| crystal | space group | method | computed band gap [eV] | expt. |
|---|---|---|---|---|
| hexagonal ordered NaTa$_{0.5}$Nb$_{0.5}$Te$_2$ | P$\bar{6}$m2, #187 | r2SCAN+rVV10 | 0.58 | - |
| moganite (SiO2) | C2/c | HSE | 7.77 | SiO2 (phase not stated): band gap = 9.0 eV (300 K) |
| tetragonal Ba$_2$CuIO$_6$ | I4/mmm, #139 | HSE | 0.00 | - |
| monoclinic Tl$_2$NpI$_2$Br$_4$ | C2/m, #12 | HSE | 2.55 | - |
| orthorhombic copper magnesium aluminum oxide CuMg$_{14}$AlO$_{16}$ | Pmmm, #47 | HSE | 2.65 | - |
| monoclinic cobalt rhodium selenide Co$_5$RhSe$_{12}$ | C2/m, #12 | HSE | 0.00 | - |
| MgNiO2 | I41/amd | GW (G₀W₀@r2SCAN) | 4.41 | - |
| tetragonal intermetallic Ni$_2$PdPt | P4/mmm, #123 | HSE | 0.00 | - |
| K4PaTa3O12 | Im-3m | HSE | 4.14 | - |
| monoclinic cesium niobium sulfide CsNbS$_4$ | C2/c, #15 | HSE | 1.68 | - |
| orthorhombic GeTe$_3$ | Pmm2, #25 | r2SCAN+rVV10 | 0.00 | - |
| C4H10Cl2GaN | P21/c | HSE | 6.18 | - |
| monoclinic Ag$_2$In$_2$SiS$_6$ | Cc, #9 | GW (G₀W₀@r2SCAN) | 2.33 | optical gap = 2.06 eV (single crystal, 200 K) |
| monoclinic CaGe$_2$Br$_6$ | C2/m, #12 | HSE | 3.30 | - |
| trigonal SrPd(PO$_4$)$_2$ | P$\bar{3}$, #147 | HSE | 3.31 | - |
| monoclinic calcium iron niobium oxide Ca$_2$FeNbO$_6$ | P2$_1$/c, #14 | HSE | 3.53 | - |
| monoclinic tantalum palladium selenide Ta$_4$Pd$_3$Se$_{16}$ | C2/m, #12 | r2SCAN+rVV10 | 0.00 | - |
| tetragonal intermetallic Ti$_2$Fe | I4/mmm, #139 | r²SCAN | 0.00 | - |
| hexagonal intermetallic Ba$_3$InBi$_3$ | P6$_3$/m, #176 | HSE | 0.97 | - |
| monoclinic NiCo$_2$SiO$_4$ | Cm, #8 | HSE | 0.96 | - |
| triclinic C$_{10}$H$_6$Cl$_3$NO$_2$S | P$\bar{1}$, #2 | HSE | 2.10 | - |
| orthorhombic strontium tin sulfide Sr$_2$SnS$_3$ | Immm, #71 | HSE | 2.06 | - |
| monoclinic cesium scandium neptunium sulfide Cs$_2$Sc$_2$NpS$_6$ | C2/m, #12 | HSE | 2.92 | - |
| Pb2InNpO8 | Cmmm | HSE | 0.56 | - |
| tetragonal calcium nickel ruthenium arsenide Ca$_2$Ni$_3$RuAs$_4$ | P$\bar{4}$m2, #115 | HSE | 0.00 | - |
| orthorhombic rubidium gold chloride Rb$_2$AuCl | Cmcm, #63 | HSE | 0.66 | - |
| monoclinic ordered SrIn$_{0.5}$Ga$_{0.5}$ | P2$_1$/m, #11 | r²SCAN | 0.00 | - |
| triclinic C$_{13}$H$_{16}$AgBrN$_2$ | P$\bar{1}$, #2 | HSE | 4.45 | - |
| monoclinic intermetallic PdAg$_2$Au$_8$ | C2/m, #12 | r²SCAN | 0.00 | - |
| monoclinic potassium sodium plutonium chloride K$_2$NaPuCl$_6$ | P2$_1$/c, #14 | HSE | 3.76 | - |
| orthorhombic intermetallic Sr$_2$PdAuIn$_4$ | Amm2, #38 | r²SCAN | 0.00 | - |
| Fe3Ni3Rh2 | Pmmm | HSE | 0.00 | - |